Computed values

## As2 Ba2 Mn1 O2 Zn2 (space group I4/mmm, #139), +0.5% biaxial strain parallel to (001)
PBEsol results
lowest zone-center optical phonon frequency (negative if imaginary): 60.76 cm^-1

## Cs2SrCdCl6 (space group Fm-3m), +0.8% biaxial strain in the (110) plane
PBEsol results
calculated Eg: 4.14 eV

## As2 B1 Rb3 (space group C2/c, #15)
r2SCAN results
remark: without LO-TO splitting
maximum zone-center phonon frequency (no LO-TO splitting): 993 cm^-1

## TaNbPd2 (space group P4mm)
r2SCAN+SOC results
average DOS within approximately ±0.2 eV of the Fermi level: 0.633 states/eV per atom
Fermi velocity averaged over the Fermi surface: 4.082 10⁵ m/s

## Ca1 N1 Sb1 Y2 (space group P4/mmm, #123)
HISS+SOC results
calculated Eg: 0.00 eV

## Cd2 Mg1 S1 Se2 (space group P3m1, #156)
TPSS results
mean atomic volume: 21.5 Å3/atom

## wolframite-type GaTaO4
r2SCAN results
remark: doubtful
hole effective mass (harmonic mean over directions): 2.116 m_0

## Se6 Sn1 Ti1 Zr1 (space group R3, #146)
PET-MAD-S 1.6 (machine-learned potential) results
remark: doubtful: it includes the strain energy of another functional's geometry
enthalpy of formation: -1.06 eV atom⁻¹

## F2 H4 P2 Sn1 (space group C2/m, #12)
HSE06+D3(BJ) results
remark: without LO-TO splitting
maximum zone-center phonon frequency (no LO-TO splitting): 2521 cm^-1

## Fe1 Mn1 Nb1 Sn1 (space group F-43m, #216)
PBEsol results
remark: without LO-TO splitting
maximum zone-center phonon frequency (no LO-TO splitting): 273 cm^-1

## Hf3SnO8 (space group I-42m), +3.6% biaxial strain in the (001) plane, other dimensions held
PBEsol results
calculated Eg: 3.14 eV

## ordered K0.2Na0.8F (space group R-3m, #166)
PBEsol results
lowest zone-center optical phonon frequency (negative if imaginary): 75.93 cm^-1
one-third of the trace of the high-frequency dielectric tensor: 1.946
orientationally averaged refractive index in the long-wavelength limit: 1.395
extraordinary minus ordinary refractive index: 0.001

## Ca1 O5 Zn4 (space group C2/m, #12)
PBEsol results
mean atomic volume: 10.4 Å3/atom

## F1 O2 Sb1 (space group Cc, #9)
PET-OMat-S+D3(BJ) (machine-learned potential) results
lowest zone-center optical phonon frequency (negative if imaginary): 161.1 cm^-1

## 2H-BaNiO3 (space group P63/mmc, #194)
LDA results
remark: doubtful: it includes the strain energy of another functional's geometry
enthalpy of formation: -2.03 eV atom⁻¹

## Ag1 Al1 Zr2 (space group P4/mmm, #123), uniaxially strained by +1% along [110]
PET-OMAD-S (machine-learned potential) results
energy difference ΔE with respect to the unstrained lattice: 0.679 meV per atom
applied uniaxial stress (σ > 0 for tension): 1.182 GPa